Calculated properties

With r2SCAN meta-GGA, we obtain for the Se(Te) defect in Sc5Si2Te [Fmmm, No. 69] (substitution level 1/4) a density of states within about 0.4 eV of the Fermi level of 1.149 states/eV per atom. Calculations on the F(i)^0 defect in CdMgCs2P2 [P-4m2, No. 115] (supercell of 24 atoms) with HSE06 hybrid DFT yield a calculated widest gap near the Fermi level of 1.720 eV and a calculated gap between filled and empty levels of 0.000 eV. With DFT (PBEsol), we obtain for MgMnSi [P4/nmm] a bulk modulus of 101 GPa. With HSE06+D3(BJ), we obtain for OsRuK2O2Cl8 [P-1, No. 2] a largest spin moment on one atom of 1.502 μB.